Simulation summary

ωB97M-V/SMD//B3LYP-D4 predicts that the Hf–O bond-breaking reaction between HF2⁻ and HfF3-OSi(OH)3 (hafnium silicate in the cluster approximation) under aqueous conditions (3 additional explicit waters, etchant concentration 1 mol/L, via initial coordination of the entering group to the metal) (remark: this method missed its lab check; in ωB97M-V/SMD it lies below a neighboring minimum, so is no barrier from that side; includes the metal's uptake of water; the metal may hold too few waters; forms with a further bridge, which can be much lower, were left out) has a free energy of the H-transfer transition state TS3 relative to the isolated reactants at 25 °C of -142.5 kJ/mol. ωB97M-V/C-PCM//B3LYP-D4 gives the aqueous cleavage of the In-O bond of InF2(H2O)-OIn(OH)2(H2O) (a cluster model of In2O3) by HF2⁻ (3 further explicit waters, etchant at 1 mol/L, a path on which the metal first binds the new group) (remark: this method missed its lab check; in ωB97M-V/SMD it lies below a neighboring minimum, so is no barrier from that side; includes the metal's uptake of water; the metal may hold too few waters; forms with a further bridge, which can be much lower, were left out) a TS3 Gibbs energy vs. free reactants (2 H transfers, 25 °C) of -98.1 kJ/mol.